Pt3In(0001) in P63/mmc, No. 194, 9.2-Å-thick slab / OFR2 / average DOS within approximately ±0.2 eV of the Fermi level: 1.098 states/eV per atom
Ni8In in I4/mmm, No. 139 / r2SCAN meta-GGA / average DOS within approximately ±0.2 eV of the Fermi level: 1.177 states/eV per atom / spin polarization near the Fermi level: -68.22 % / largest single-site spin moment (m_max): 0.613 Bohr magnetons
BaZn2InSn, (100)-cut slab, ca. 9 Å thick, in the ordered crystal's own setting, outermost In sites occupied by Ga / r2SCAN meta-GGA / average DOS within approximately ±0.2 eV of the Fermi level: 0.348 states/eV per atom
LaYAg2 in Fm-3m, No. 225 / DFT-LDA / average DOS within approximately ±0.2 eV of the Fermi level: 0.927 states/eV per atom / mean Fermi velocity ⟨vF⟩: 3.221 10⁵ m/s
Y2NBi in P4/nmm, No. 129 / WC / average DOS within approximately ±0.2 eV of the Fermi level: 0.111 states/eV per atom
Ni3In(100) in I4/mmm, No. 139, 7.5-Å-thick slab / BEEF-vdW / average DOS within approximately ±0.2 eV of the Fermi level: 1.341 states/eV per atom
Pt3AgCu8(001) in C2/m, No. 12, 12.8-Å-thick slab / r2SCAN+rVV10 (remark: doubtful) / average DOS within approximately ±0.2 eV of the Fermi level: 0.341 states/eV per atom
TaRh2Zn(100) in I4/mmm, No. 139, 10.2-Å-thick slab / r2SCAN meta-GGA / average DOS within approximately ±0.2 eV of the Fermi level: 0.686 states/eV per atom
YRhGe in Pnma, (110) surface, 9.1 Å film / r2SCAN meta-GGA (remark: doubtful: the cells may differ in a second way, such as a distortion that only some of them made, so their differences needn't come from the stated change) / average DOS within approximately ±0.2 eV of the Fermi level: 0.676 states/eV per atom
BaGa2Al4, (110) film, about 9 Å thick (on the ordered crystal's own axes), with In for the outermost Ga / DFT (PBEsol) (remark: doubtful) / average DOS within approximately ±0.2 eV of the Fermi level: 0.380 states/eV per atom
Y4CuIn(001) in P21/m, No. 11, 8.4-Å-thick slab / N12 / average DOS within approximately ±0.2 eV of the Fermi level: 1.144 states/eV per atom
Mg2RhAu(110) in Fm-3m, No. 225, 4.5-Å-thick slab / r2SCAN meta-GGA / average DOS within approximately ±0.2 eV of the Fermi level: 0.327 states/eV per atom
Pb8Te, (001)-cut slab, ~10 Å thick, outermost Pb replaced by Sn / rev-vdW-DF2 / average DOS within approximately ±0.2 eV of the Fermi level: 0.528 states/eV per atom
Y6RuSb2(10-10) in P-62m, No. 189, 7.0-Å-thick slab / HSE12s / average DOS within approximately ±0.2 eV of the Fermi level: 0.943 states/eV per atom
WIr2Ga, (110)-cut slab, ~10 Å thick, outermost Ga replaced by In / DFT (PBEsol) / average DOS within approximately ±0.2 eV of the Fermi level: 0.641 states/eV per atom
Ti3Ru(110) in Fm-3m, No. 225, 6.6-Å-thick slab / DFT (PBEsol) / average DOS within approximately ±0.2 eV of the Fermi level: 1.539 states/eV per atom / spin polarization near the Fermi level: 1.44 % / largest single-site spin moment (m_max): 0.751 Bohr magnetons